DFT results

DFT (PBEsol) gives tetragonal Cd1 Se3 Zn2 in I$\bar{4}$m2 an isotropic shear modulus μ (Hill approximation) of 22.96 GPa, an E$_{VRH}$ of 61.16 GPa, a single-crystal elastic constant C11 of 96.99 GPa, a single-crystal elastic constant C12 of 31.90 GPa and a single-crystal elastic constant C13 of 51.31 GPa.
DFT (PBEsol) predicts that tetragonal Ga1 In3 N4 in P$\bar{4}$m2 has an isotropic shear modulus μ (Hill approximation) of 61.20 GPa, an E$_{VRH}$ of 161.0 GPa, a single-crystal elastic constant C11 of 246.3 GPa, a single-crystal elastic constant C12 of 64.39 GPa, a single-crystal elastic constant C13 of 122.8 GPa and a single-crystal elastic constant C33 of 195.3 GPa.
DFT (PBEsol) gives trigonal Al1 H1 Si1 Sr1 in P3m1 (ε$_{biax}$ = -2.25% in the (0001) plane) an isotropic shear modulus μ (Hill approximation) of 45.33 GPa, an E$_{VRH}$ of 109.9 GPa, a single-crystal elastic constant C11 of 170.9 GPa, a single-crystal elastic constant C12 of 55.62 GPa and a single-crystal elastic constant C13 of 30.38 GPa.
DFT (PBEsol) predicts that rhombohedral GeSe in R3m has an isotropic shear modulus μ (Hill approximation) of 34.93 GPa, an E$_{VRH}$ of 84.73 GPa, a single-crystal elastic constant C11 of 118.1 GPa, a single-crystal elastic constant C12 of 24.96 GPa and a single-crystal elastic constant C13 of 30.35 GPa.